formula	space group	case	theory	remark	result
fluorite-type NiSi₂	-	uniaxial ε_[110] = +3%, ε⊥ = 0	MACE-MPA-0 (machine-learned potential)	-	lowest optical phonon at the zone centre (negative if imaginary) 238.0 cm⁻¹
LaHBrI	R3m	at 0.5 GPa	r2SCAN+D3(BJ)	without LO-TO splitting	highest zone-center phonon 955 cm⁻¹
CaMnS₂O₈	C2/m	-	LDA	doubtful	hole mass (harmonic mean over directions) 3.401 m_e
Mo₂Co₃Ni	P6̄m2	-	PET-OMat-S (machine-learned potential)	-	bulk modulus 202 GPa
TiRuCoP2	I-4m2	-	PBEsol	-	formation energy -0.77 eV per atom
Li₂TlAsBr₆	R3̄	-	PBEsol	-	volume 29.7 Å³ per atom
rhombohedral Ni3Se2	R32	-	N12	-	density of states within about 0.2 eV of the Fermi level 0.420 states/eV per atom
TlFeB2O6	R-3	-	HSE06	not the ground state	calculated band gap 3.02 eV